Crystal & System & Functional & Remark & Initial-state O 1s binding-energy shift (relative to its element's mean in the defect-free film) [eV] & Initial-state O 1s binding-energy shift (relative to the same atom without the defect) [eV] \\
\hline
amorphous InGaZnO4 & O atom (bonded to 1 In and 3 Ga; 2.63 Å from the defect) at an O vacancy (charge +2; the missing O was bonded to 1 In, 1 Ga and 1 Zn; nearest metals Ga at 2.1 Å, Zn at 2.1 Å, In at 2.5 Å, Ga at 3.0 Å and Zn at 3.4 Å) & r2SCAN meta-GGA & not checked against measurements; a learned potential made the glass; without the cell's charged background, about 0.2 eV higher per unit of positive charge; with the core hole its sign may differ & 0.59 & 0.25 \\